Simulation summary

At the r2SCAN level, LiCaOCl [P6₃mc] shows a principal EFG component V_zz at the Li site of -0.38 ×10²¹ V/m², a η of the EFG at Li of 0.00, a Li quadrupolar coupling constant C_Q (absolute value) of 0.366 MHz, a max. NQR freq. (Li) of 0.183 MHz, a principal EFG component V_zz at the Ca site of 6.16 ×10²¹ V/m² and a η of the EFG at Ca of 0.00.